Computed values

## Ge4S7Se (#156)
PET-MAD-S 1.6+D3(BJ) (machine-learned potential) results
enthalpy of formation: -0.35 eV per atom

## Mo3SnS8 (#25)
PBE+D3(BJ) results
volume: 18.5 Å^3/atom

## TaW2Mo2C5 (#156), P3m1 order with 7% unlike pairs
DFT-LDA results
density of states within about 0.4 eV of the Fermi energy: 0.296 states/eV per atom

## MnP-type palladium monosilicide (#62)
GGA-PBEsol results
remark: without LO-TO splitting
maximum zone-center phonon frequency (no LO-TO splitting): 385 cm-1